At the ωB97M-V//PBE0-D3(BJ) level, the gas-phase reaction AsMe2Cl → AsMe2 + Cl shows a bond-breaking enthalpy at 298 K of 338.0 kJ mol⁻¹, a Gibbs free energy of reaction at 298 K and 1 bar of 299 kJ mol⁻¹, a Gibbs free energy of reaction at 500 K and 1 bar of 272 kJ mol⁻¹ and a Gibbs free energy of reaction at 700 K and 1 bar of 246 kJ mol⁻¹.
At the ωB97M(2)//PBE0-D3(BJ) level, the gas-phase reaction ZnMe(OPh) → ZnMe + OPh (remark: not checked against measurements) shows a bond-breaking enthalpy at 298 K of 320.0 kJ mol⁻¹.
At the ωB97M(2)//PBE0-D3(BJ) level, the gas-phase reaction B(NCO)3 → B(NCO)2 + NCO (remark: not checked against measurements) shows a bond-breaking enthalpy at 298 K of 557.1 kJ mol⁻¹.
At the r2SCAN-D4//PBE0-D3(BJ) level, the gas-phase reaction Ga(nacnac) → Ga + nacnac (nacnac: N,N'-dimethyl-2,4-pentanediiminato) (remark: not checked against measurements) shows a bond-breaking enthalpy at 298 K of 388.8 kJ mol⁻¹.
At the ωB97M(2)//PBE0-D3(BJ) level, the gas-phase reaction AlCl2Br → AlClBr + Cl (remark: not checked against measurements) shows a bond-breaking enthalpy at 298 K of 476.7 kJ mol⁻¹.
At the PBE0-D3(BJ) level, the gas-phase reaction Cd(NMe2)2 → Cd(NMe2) + NMe2 (remark: not checked against measurements) shows a bond-breaking enthalpy at 298 K of 191.8 kJ mol⁻¹ and a molar reaction entropy Δ_rS_m at 298 K and 1 bar of 192 J/(mol K).
According to ωB97M-V//PBE0-D3(BJ), the gas-phase reaction VFCl3 → VCl3 + F (remark: unsure, as CCSD(T) disagrees) has a bond-breaking enthalpy at 298 K of 422.3 kJ mol⁻¹, a Gibbs free energy of reaction at 298 K and 1 bar of 383 kJ mol⁻¹, a Gibbs free energy of reaction at 500 K and 1 bar of 355 kJ mol⁻¹ and a Gibbs free energy of reaction at 700 K and 1 bar of 328 kJ mol⁻¹.
According to r2SCAN-D4//PBE0-D3(BJ), the gas-phase reaction RhCp(CO)(PF3) → RhCp(CO) + PF3 (remark: not checked against measurements; the program warned about an electronic state; a ground state's spin is unsure) has a bond-breaking enthalpy at 298 K of 247.0 kJ mol⁻¹.
At the PBE0-D3(BJ) level, the gas-phase reaction Ga(OAc)3 → Ga(OAc)2 + OAc (remark: not checked against measurements) shows a bond-breaking enthalpy at 298 K of 424.1 kJ mol⁻¹ and a molar reaction entropy Δ_rS_m at 298 K and 1 bar of 201 J/(mol K).
According to ωB97M-V//PBE0-D3(BJ), the gas-phase reaction InCl(NMe2)2 → In(NMe2)2 + Cl (remark: not checked against measurements; a structure keeps a stray imaginary mode) has a bond-breaking enthalpy at 298 K of 399.3 kJ mol⁻¹, a Gibbs free energy of reaction at 298 K and 1 bar of 361 kJ mol⁻¹, a Gibbs free energy of reaction at 500 K and 1 bar of 332 kJ mol⁻¹ and a Gibbs free energy of reaction at 700 K and 1 bar of 302 kJ mol⁻¹.
At the ωB97M(2)//PBE0-D3(BJ) level, the gas-phase reaction Co(vtms)(CO)2(NO) → Co(CO)2(NO) + SiMe3(vinyl) (vtms: vinyltrimethylsilane) (remark: this method missed its lab check; the functionals disagree widely; far from the other functionals) shows a bond-breaking enthalpy at 298 K of 213.0 kJ mol⁻¹.
According to ωB97M-V//PBE0-D3(BJ), the gas-phase reaction Mo(iBu)Cl5 → MoCl5 + iBu (remark: unsure, as CCSD(T) disagrees) has a bond-breaking enthalpy at 298 K of 54.0 kJ mol⁻¹, a Gibbs free energy of reaction at 298 K and 1 bar of -8 kJ mol⁻¹, a Gibbs free energy of reaction at 500 K and 1 bar of -51 kJ mol⁻¹ and a Gibbs free energy of reaction at 700 K and 1 bar of -93 kJ mol⁻¹.